Computed values

According to DFT-r2SCAN, ordered Cs₀.₅Rb₀.₅ScS₂ in Pm has a mixing enthalpy with respect to R3m CsScS₂ and R3m RbScS₂ of 5.310 meV/atom.
At the HISS level, CsRb3Sc4S8 in R3m (remark: doubtful: it includes the strain energy of another functional's geometry) shows a mixing enthalpy with respect to R3m CsScS₂ and R3m RbScS₂ of 4.112 meV/atom.